First-principles data

formula	space group	case	method	remark	result
ordered Mg0.375Cd0.5Zn0.125O	Pmm2, no. 25	neutral point defect Vac_Cd (site 2 of 3), 32-atom supercell, referenced to the pure elements	r2SCAN meta-GGA	-	formation energy E_f 3.9 eV
Au1 P1 Sr1	P213, no. 198	(001) facet, 6.5 Å thick film	r2SCAN+SOC	-	ionization potential (IP) 3.6 eV
Mn1 Si4 Sn2 V2	C2, no. 5	-	r2SCAN meta-GGA	doubtful: it includes the strain energy of another functional's geometry	formation enthalpy 0.0 eV atom⁻¹
zirconium orthogermanate	I41/a, no. 88	point defect W_Zr, site fraction 1/4	r2SCAN meta-GGA	doubtful: the run may have ended in a false, metastable or unconverged electronic or spin state	mean distance between the dopant and its 8 nearest neighbours 2.175 Å
C3 Ge1 Si1	Imm2, no. 44	-	DFT (PBEsol)	-	formation enthalpy 0.5 eV atom⁻¹
Cu2 Pd5 Sb1	Fmmm, no. 69	-	r2SCAN meta-GGA	-	density of electronic states g(E) within roughly 0.4 eV on either side of the Fermi level 0.479 states/eV per atom
Al3 As5 B2	I-4m2, no. 119	-	HSE06 hybrid DFT	-	computed Eg 1.3 eV
Au2 Ca1 Pd3	R-3m, no. 166	(0001) facet, 7.0 Å thick film	DFT (PBEsol)	-	density of electronic states g(E) within roughly 0.2 eV on either side of the Fermi level 0.511 states/eV per atom